r2SCAN meta-GGA predicts that MgZrIr₂ (Fm3̄m) has a shear elastic modulus of 97 GPa and a Young's modulus of elasticity of 249 GPa.